compound  space group  case  method  remark  result
ErRu₃Si₂  Imma, orthorhombic  -  r2SCAN  -  V/N 15.7 Å³ per atom
Y3Sc2Sn3  P63/mcm  -  r2SCAN  the magnetic order is undecided  largest local moment 0.15 μB; magnetization 0.04 T; spin polarization ratio at the Fermi energy (absolute value) 17 %; ferromagnetic stabilization energy relative to the lowest competing magnetic order 1 meV per magnetic atom
(C₁₆H₁₇ONSe)(C₁₆H₁₇O₂N)  P1, triclinic  -  r²SCAN+D4  -  theoretical density 1.50 g/cm3; decomposition energy (negative if stable) 188 meV atom⁻¹
B₁₃C₃N₁₂  P6̄, hexagonal  neutral N vacancy  r2SCAN  -  change in total supercell magnetisation on introducing a vacancy 0.00 μB
CsBaCaH₃S  P4/nmm, tetragonal  -  r2SCAN  -  compression modulus 26 GPa
Zr₅InB₈Bi  P3m1, trigonal  -  r²SCAN+rVV10  -  theoretical density 7.25 g/cm3; decomposition energy (negative if stable) 54 meV atom⁻¹; atomisation energy per atom 6.60 eV/atom; D(EF) 0.13 per eV per atom
La₁₁Cr₄ThN₂₀  P4, tetragonal  -  r2SCAN  -  magnetization M 0.00 μB per atom
Tb₂CdS₄  Fd3̄m, cubic  -  r2SCAN  -  ionisation energy of a hydrogen-like donor 21.67 meV; orbit radius of a donor electron in the hydrogenic model 23.9 angstrom; total (electronic + ionic) dielectric constant ε0 for screening of a point charge 13.8
bismuth pyrotitanate (Bi₂Ti₂O₇)  Cc, monoclinic  neutral Ti vacancy, under titanium-rich conditions  r2SCAN  -  ΔEf 13.05 eV
NaCu₂Sn  R3̄m, rhombohedral  -  r²SCAN+rVV10  -  formation energy from the elements -0.02 eV/atom
Na₃Sr₂TaO₆  Fddd, orthorhombic  -  r2SCAN  -  V/N 13.7 Å³ per atom
LaBiAl2O6  Cmc21  -  r2SCAN  -  formation energy from the elements -2.93 eV/atom
Ba₂HfSiO₆  Fm3̄m, cubic  -  r2SCAN  -  theoretical density 7.72 g/cm3; decomposition energy (negative if stable) 167 meV atom⁻¹; atomisation energy per atom 6.49 eV/atom
BaMgBeAl₂N₄  P4₂/m, tetragonal  -  r2SCAN  -  magnetization M 0.00 μB per atom
ZnBeO2  I-42d  interstitial Au  a hydrogen-like model (on r²SCAN's band mass)  a hydrogen-like estimate  depth of the donor charge transition level from the CBM 0.07 eV
Sr4Zr2GeSiO12  R-3  (10-17) surface  r2SCAN  -  surface energy γ 1.22 J/m^2